Computed values

- Ni3Cd4 in R-3m: r²SCAN mass density 8.238 g cm⁻³, mean nearest-neighbor separation 2.492 Å, a-axis lattice constant 4.219 Å, cell length c 24.55 Å, average distance from the Cd site to its first coordination shell 2.746 Å
- VCr$_3$MgTe$_8$ in R3m: r²SCAN mass density 5.734 g cm⁻³, mean nearest-neighbor separation 2.702 Å, a-axis lattice constant 8.101 Å, cell length c 19.14 Å, average distance from the Te site to its first coordination shell 2.748 Å